Pd<sub>3</sub>RhZr<sub>8</sub> in No. 123 | BEEF-vdW | electronic DOS in a window of about ±0.4 eV centered on the Fermi energy 0.783 states/eV per atom
AuCuIr<sub>2</sub>Ba<sub>4</sub> in No. 6 | r2SCAN | electronic DOS in a window of about ±0.4 eV centered on the Fermi energy 0.649 states/eV per atom | excess enthalpy over a mechanical mixture of R3m Ba<sub>2</sub>IrCu and R3m Ba<sub>2</sub>IrAu -0.785 meV/atom
Cu<sub>2</sub>Y<sub>2</sub>Mg<sub>3</sub> in No. 65 | HSE06 (remark: doubtful: it relaxed to a cell whose proportions differ from the given one's by over 8%) | electronic DOS in a window of about ±0.4 eV centered on the Fermi energy 0.493 states/eV per atom
VScF<sub>6</sub> in No. 225, neutral Va<sub>Sc</sub>, 32-atom cell | r2SCAN+rVV10 (remark: doubtful: the run may have ended in a false, metastable or unconverged electronic or spin state) | electronic DOS in a window of about ±0.4 eV centered on the Fermi energy 0.197 states/eV per atom | spin polarization around the Fermi energy 99.97 %
Sc4GaN3 in P63/mmc, W substituting for Sc (3-fold site), 12.5% W | HSE06 | electronic DOS in a window of about ±0.4 eV centered on the Fermi energy 0.228 states/eV per atom
Ag5In3 in P3m1, neutral Ag vacancy (site 2 of 5), 32-atom cell | PBEsol | electronic DOS in a window of about ±0.4 eV centered on the Fermi energy 0.335 states/eV per atom
La5YIn6 in C2/m | HSE06 | electronic DOS in a window of about ±0.4 eV centered on the Fermi energy 0.460 states/eV per atom
WV<sub>4</sub>Zr in No. 216, neutral vanadium-on-Zr antisite, 24-atom cell | r2SCAN | electronic DOS in a window of about ±0.4 eV centered on the Fermi energy 1.209 states/eV per atom